Formula & Symmetry & System & Method & Remark & Result & measured \\
\hline
monoclinic Hf$_6$C$_3$N$_2$O & C2/m & - & r²SCAN & - & unit cell dimension a 14.17 Å; b-axis lattice constant 3.238 Å; c-axis lattice parameter 6.503 Å; density ρ 13.17 g/cm³; avg. NN distance r$_{NN}$ 2.264 Å; lattice parameter β (conventional cell) 103.5 ° & - \\
trigonal ZrSn$_2$S$_6$ & P$\bar{3}$1m & two-dimensional (2D) nanosheet, thickness 1 layer & HISS+SOC & - & effective mass of electrons 0.38 m_0 & - \\
rhombohedral rubidium hafnium chloride(10$\bar{1}$1) slab & R$\bar{3}$ & 11.6 Å slab & N12-SX & - & ionization energy 7.77 eV & - \\
monoclinic CaZnAs(010) slab & C2/m & 6.3 Å slab & GGA-PBEsol & - & surface energy 0.72 J m-2 & - \\
YGeS & I4/mmm & In substituting for Ge, 1 in 10 & HSE & doubtful: it includes the strain energy of another functional's geometry & energy of substitution 0.22 eV & - \\
Ti2Rh & I4/mmm & (110) surface, 6.4 Å film & PET-OMat-S (machine-learned potential) & - & surface energy 1.87 J m-2 & - \\
tetragonal Sc$_4$Si$_2$N & I4/mmm & - & r²SCAN & - & unit cell dimension a 4.227 Å; c-axis lattice parameter 14.21 Å; density ρ 3.270 g/cm³; avg. NN distance r$_{NN}$ 2.368 Å; average distance between N and its 6 nearest neighbours 2.191 Å & - \\
rhombohedral Co$_2$PtNiAl$_4$ & R$\bar{3}$m & neutral aluminum-on-platinum antisite (Al$_\text{Pt}$), calculated in a cell of 32 atoms & HSE & - & D(E) averaged from about 0.4 eV below to about 0.4 eV above E$_F$ 0.154 states/eV per atom; spin polarization around the Fermi energy 14.50 %; maximum atom-resolved spin moment 1.577 μ_B & - \\
BiIO4 & Pca21 & - & B3PW91 & - & theoretical largest eigenvalue gap in the neighborhood of the Fermi level 3.950 eV; theoretical energy gap between occupied and unoccupied states 3.950 eV & optical gap = 3.27 eV (indirect, hydrothermal photocatalyst powder, UV-vis diffuse reflectance Tauc) \\
tetragonal Rh$_2$MoO$_6$(001) slab & P4$_2$/mnm & 18.0 Å slab & HSE & doubtful: it includes the strain energy of another functional's geometry & surface energy 1.54 J m-2 & - \\
tetragonal AgCuAl$_3$(110) slab & I4mm & 7.9 Å slab & mBEEF & - & D(E) averaged from about 0.2 eV below to about 0.2 eV above E$_F$ 0.431 states/eV per atom & - \\
AgInSe2 & Pna21 & (100) surface, 7.3 Å film & HISS & - & theoretical energy gap 2.28 eV & bulk AgInSe2 (I-42d): band gap = 1.2 eV \\
monoclinic La$_4$Ir$_8$Si$_3$Ge$_5$ & C2 & - & PET-MAD-S 1.6 (machine-learned potential) & - & polycrystalline transverse sound velocity 2.130 km s⁻¹; θ$_D$ from elastic constants 270.1 K & - \\
Fe3Co3Ni & I4mm & (110) surface, 8.7 Å film & r2SCAN+rVV10 & - & D(E) averaged from about 0.2 eV below to about 0.2 eV above E$_F$ 0.739 states/eV per atom; spin polarization around the Fermi energy -66.08 %; maximum atom-resolved spin moment 3.207 μ_B & - \\
cubic MgZrPtPd & F$\bar{4}$3m & - & PET-OMAD-S (machine-learned potential) & without LO-TO splitting & maximum zone-center phonon frequency (no LO-TO splitting) 268 cm^-1 & - \\
tetragonal Sr$_5$Ge$_2$Si & I4/mcm & silicon-site gallium (Ga$_\text{Si}$), 1/4 substitution & HSE & doubtful: it includes the strain energy of another functional's geometry & energy of substitution 0.42 eV & - \\
monoclinic ordered Hf$_{0.75}$Zr$_{0.25}$O$_2$ & Pm & oxygen-site nitrogen (N$_\text{O}$) (site 2 of 8), 1/16 substitution & r2SCAN+rVV10 & - & theoretical largest eigenvalue gap in the neighborhood of the Fermi level 1.591 eV; theoretical energy gap between occupied and unoccupied states 1.388 eV & - \\
tetragonal Sc$_2$FeIn & P4/mmm & - & PET-OMat-S (machine-learned potential) & - & lowest optical-branch frequency at the BZ center (negative for an imaginary mode) 118.1 cm^-1 & - \\
hexagonal ZrCo$_3$Si$_2$ & P6/mmm & neutral cobalt-on-zirconium antisite (Co$_\text{Zr}$), calculated in a cell of 36 atoms & r2SCAN+rVV10 & - & D(E) averaged from about 0.4 eV below to about 0.4 eV above E$_F$ 0.590 states/eV per atom; spin polarization around the Fermi energy -11.32 %; total spin magnetic moment of the cell 2.325 μ_B; maximum atom-resolved spin moment 1.905 μ_B & - \\
tetragonal Rh$_2$PtIn & I4/mmm & indium-site zinc (Zn$_\text{In}$), 1/8 substitution & r²SCAN & - & unit cell dimension a 4.012 Å; c-axis lattice parameter 7.606 Å; mean distance between the dopant and its 12 nearest neighbours 2.731 Å; change in average atomic volume -1.117 % & - \\
orthorhombic Ta$_6$Cr$_5$Mn & Immm & - & GGA-PBEsol & - & D(E) averaged from about 0.4 eV below to about 0.4 eV above E$_F$ 0.918 states/eV per atom; arithmetic mean of the Voigt and Reuss shear moduli 83.65 GPa; Hill-averaged Young's modulus 225.0 GPa; Voigt-Reuss-Hill Poisson ratio ν$_{VRH}$ 0.345; v$_L$ (polycrystal) 5.099 km s⁻¹; polycrystalline transverse sound velocity 2.481 km s⁻¹ & - \\
MoCo$_2$Pt & - & (100)-oriented slab, ~7 Å thick, outermost Co replaced by Rh & r²SCAN & - & theoretical energy gap 0.00 eV & - \\
monoclinic Cd$_3$Zn$_2$Se$_3$TeS & Cm & - & HSE & - & theoretical energy gap 1.31 eV & - \\
cubic CsBaIrH$_6$ & F$\bar{4}$3m & - & WC & doubtful & effective mass of electrons 1.25 m_0 & - \\